Simulation summary

Au$_{3}$SbN$_{20}$O$_{56}$ (P-1), (100) facet
functional: r²SCAN+rVV10
surface formation energy: 0.2 J m-2

Ga$_{6}$Mn$_{2}$Zr$_{3}$ (Pmmn), (001) facet
functional: DFT (r2SCAN)
surface formation energy: 1.6 J m-2

Nb$_{3}$B$_{4}$ (Immm), (114) facet
functional: DFT (r2SCAN)
surface formation energy: 3.0 J m-2

HgRbSbSe$_{3}$ (P2$_{1}$/c), (110) facet
functional: r²SCAN+rVV10
surface formation energy: 0.3 J m-2

AgZr$_{3}$N (Cmcm), (010) facet
functional: DFT (r2SCAN)
surface formation energy: 1.6 J m-2

Hf$_{11}$N$_{12}$ (P-1), (001) facet
functional: DFT (r2SCAN)
surface formation energy: 1.5 J m-2

ScTi2N2 (R-3m), (01-18) surface
functional: r²SCAN+rVV10
surface formation energy: 2.2 J m-2

Mg$_{3}$PON$_{3}$ (Pmn2$_{1}$), (230) facet
functional: r²SCAN+rVV10
surface formation energy: 1.8 J m-2

Au3Ga(NO2)4(NO3)16 (P-1), (01-1) surface
functional: r²SCAN+rVV10
surface formation energy: 0.2 J m-2

Sn$_{4}$NaSe$_{5}$ (I4/m), (310) facet
functional: r²SCAN+rVV10
surface formation energy: 0.3 J m-2

Mg4SiS6 (Cc), (100) surface
functional: DFT (r2SCAN)
surface formation energy: 0.5 J m-2

GeTe$_{2}$ (P-3m1), (11-21) facet
functional: r²SCAN+rVV10
surface formation energy: 0.4 J m-2

Ni$_{5}$B$_{2}$ (C2/c), (20-1) facet, no spin
functional: DFT-PBEsol
surface formation energy: 2.7 J m-2

CdHg$_{2}$Te$_{2}$S (Cmc2$_{1}$), (110) facet
functional: DFT (r2SCAN)
surface formation energy: 0.2 J m-2

BiIn$_{2}$P (I-42d), (102) facet
functional: r²SCAN+rVV10
surface formation energy: 0.6 J m-2

PrPtBi (F-43m), (110) surface
functional: r²SCAN+rVV10
surface formation energy: 1.2 J m-2

Y4As2O (I4/mmm), (103) surface
functional: r²SCAN+rVV10
surface formation energy: 1.0 J m-2

Y$_{2}$BC$_{2}$ (I4/mmm), (110) facet
functional: r²SCAN+rVV10
surface formation energy: 1.4 J m-2

TbSeO$_{3}$F (P2$_{1}$/m), (001) facet
functional: DFT (r2SCAN)
surface formation energy: 0.7 J m-2

hexagonal La$_{2}$O$_{3}$, (01-11) facet
functional: r²SCAN+rVV10
surface formation energy: 0.9 J m-2

Mg5Te4S (I-4), (132) surface
functional: r²SCAN+rVV10
surface formation energy: 0.5 J m-2

IrMn$_{3}$Zr$_{2}$ (R-3m), (20-25) facet
functional: DFT (r2SCAN)
surface formation energy: 2.2 J m-2

PbGeS$_{2}$ (P2$_{1}$/m), (011) facet
functional: r²SCAN+rVV10
surface formation energy: 0.3 J m-2

AlIrLi$_{2}$ (F-43m), (110) facet
functional: DFT-PBEsol
surface formation energy: 1.4 J m-2